Computed values

| formula | symmetry | system | theory | remark | surface energy per unit area [J/m²] |
|---|---|---|---|---|---|
| half-Heusler TiNiSi | - | (110) surface, slab thickness = 3.9 Å | PBEsol | doubtful: it includes the strain energy of another functional's geometry | 2.43 |
| trigonal CdHgSeTe | No. 156 | (11-20) surface, slab thickness = 4.4 Å | PET-OMat-S (machine-learned potential) | - | 0.10 |
| tetragonal CuBiOTe | No. 129 | (100) surface, slab thickness = 4.0 Å | r²SCAN | doubtful: it includes the strain energy of another functional's geometry | 0.34 |
| orthorhombic TiSiGe | No. 22 | (110) surface, slab thickness = 6.3 Å | PBEsol | - | 1.85 |
| trigonal SnO2 (stannic oxide) | No. 154 | (0001) surface, slab thickness = 6.3 Å | PBEsol | - | 0.85 |
| Mn2Cu3 | C2/m | (100) surface, 7.3 Å film | PBEsol | - | 2.08 |
| hexagonal cadmium telluride | - | (11-20) surface, slab thickness = 9.2 Å | PBE+D3(BJ) | doubtful: it includes the strain energy of another functional's geometry | 0.34 |
| RuRhCo2 | P4/mmm | (110) surface, 5.6 Å film | PBE | - | 2.59 |
| beta1-NiZn | No. 123 | (110) surface, slab thickness = 9.4 Å | LDA | doubtful: it includes the strain energy of another functional's geometry | 2.64 |
| orthorhombic Sc2InN3 | No. 71 | (001) surface, slab thickness = 4.8 Å | LDA | doubtful: it includes the strain energy of another functional's geometry | 3.34 |
| PtNi6 | C2/m | (100) surface, 15.0 Å film | MACE-MPA-0 (machine-learned potential) | - | 2.69 |
| hexagonal Co3Si | No. 194 | (0001) surface, slab thickness = 3.9 Å | LDA | doubtful: it includes the strain energy of another functional's geometry | 2.31 |
| orthorhombic SnHf3O8 | No. 71 | (001) surface, slab thickness = 10.2 Å | SevenNet-0 (machine-learned potential) | - | 1.15 |
| trigonal ordered Mg0.5Cd0.5Se | No. 156 | (11-20) surface, slab thickness = 8.6 Å | PBE | - | 0.31 |
| WGe2 | I4/mmm | (001) surface, 16.4 Å film | r2SCAN+rVV10 | doubtful: it includes the strain energy of another functional's geometry | 1.95 |
| orthorhombic ZnSn2O5 | No. 63 | (001) surface, slab thickness = 5.2 Å | PBE+D3 | doubtful: it includes the strain energy of another functional's geometry | 1.97 |